First-principles data

At the AM05 level, a (110) slab of monoclinic Sr2Ru3O8 in No. 12 (film thickness 10.8 Å) (remark: doubtful) shows a work function Φ of 3.30 eV.